Formula, System, Method, Remark, Cation Bader charge averaged over cation layer 1 on both sides (layer 1 = outermost) [e]
a free-standing (-111) film of 2 cation layers cut from monoclinic (P21/c) HfO2, with 4 H2O taken up on each face per 44 Å² cell, r2SCAN+rVV10, not checked against measurements, 2.66